First-principles data

| Crystal | Space group | Case | Method | Remark | Result |
|---|---|---|---|---|---|
| rhombohedral CaCu2Sn | #166 | - | DFT-LDA | doubtful | average Fermi velocity 7.952 10⁵ m/s |
| 1T-SiTe2 | - | +2% uniaxial strain along [11-20], other dimensions held | HSE06+D3(BJ) | - | average Fermi velocity 5.000 10⁵ m/s; strain-induced change in total energy 2.432 meV atom⁻¹; tension-positive uniaxial stress 1.722 GPa |
| RuCuAl2 | R3m | - | revTPSS | doubtful | average Fermi velocity 4.728 10⁵ m/s |
| Y2TeSe | R3m | +1.5% uniaxial strain along [11-20], other dimensions held | r2SCAN+SOC | doubtful | average Fermi velocity 2.807 10⁵ m/s |
| InSn | Pmmn | - | optB86b-vdW | doubtful | average Fermi velocity 9.739 10⁵ m/s |
| ScPo | P63/mmc | - | HSE06 hybrid DFT | doubtful | average Fermi velocity 4.191 10⁵ m/s |
| CaSn2Sb | P4/mmm | -4.5% biaxial strain in the (001) plane, other dimensions held | DFT-LDA | doubtful | average Fermi velocity 8.317 10⁵ m/s; strain-induced change in total energy 47.64 meV atom⁻¹ |
| cubic TiIr | #221 | - | DFT-LDA | doubtful | average Fermi velocity 2.990 10⁵ m/s |
| orthorhombic AuAg | #59 | - | r2SCAN meta-GGA | doubtful | average Fermi velocity 11.00 10⁵ m/s |
| BaN2 | I4/mmm | on the lattice of SrN2 | r2SCAN meta-GGA | doubtful: two programs disagree under PBEsol | average Fermi velocity 6.298 10⁵ m/s |
| tetragonal ZrS | #129 | -0.8% biaxial strain in the (110) plane | HSE12s | doubtful | average Fermi velocity 5.078 10⁵ m/s |
| LaEr2Al | P4/mmm | on the lattice of LaEr2In | r2SCAN meta-GGA | - | average Fermi velocity 1.474 10⁵ m/s; spin polarization P close to the Fermi level -58.52 %; largest on-site spin moment 2.817 μB |
| L13 Pt3Cu | - | - | DFT-LDA | doubtful | average Fermi velocity 4.628 10⁵ m/s |
| tetragonal ordered Ba0.5Ca0.5Au | #123 | - | HSE06 hybrid DFT | doubtful | average Fermi velocity 5.794 10⁵ m/s |
| tetragonal AgIn3 | #123 | - | r2SCAN meta-GGA | - | average Fermi velocity 10.59 10⁵ m/s; directionally averaged bare plasma frequency 8.546 eV; Drude plasma frequency for light polarized in the basal plane 9.183 eV; c-axis Drude plasma frequency 7.102 eV; direction-averaged ρλ 9.208 10⁻¹⁶ Ω m²; ab-plane ρ × λ 8.135 10⁻¹⁶ Ω m² |
| hexagonal Ca3Ag | #187 | - | BEEF-vdW | doubtful | average Fermi velocity 3.481 10⁵ m/s |
| half-Heusler ErPtBi | - | +1% biaxial strain in the (001) plane | GGA-PBEsol | - | average Fermi velocity 0.704 10⁵ m/s; spin polarization P close to the Fermi level -90.43 %; largest on-site spin moment 2.626 μB; mean biaxial stress (tension positive) 1.451 GPa |
| Mn3Ru | Pm-3m | - | MN12-SX | doubtful | average Fermi velocity 7.460 10⁵ m/s |
| cubic Pt3Cd | #221 | on the lattice of Pt3Ag | r2SCAN meta-GGA | doubtful | average Fermi velocity 4.273 10⁵ m/s |
| TiHf2Ga | P4/mmm | - | r2SCAN+SOC | doubtful | average Fermi velocity 2.436 10⁵ m/s |
| Ni2CuGa | P4/mmm | +2.25% shear strain between [110] and [001] | GGA-PBEsol | doubtful | average Fermi velocity 3.804 10⁵ m/s |
| tetragonal SrMg2La | #123 | - | DFT-LDA | doubtful | average Fermi velocity 2.776 10⁵ m/s |
| orthorhombic RuIr3 | #47 | - | HSE06 hybrid DFT | doubtful | average Fermi velocity 7.710 10⁵ m/s |
| ZnRh2In | Fm-3m | - | HSE06 hybrid DFT | doubtful | average Fermi velocity 8.576 10⁵ m/s |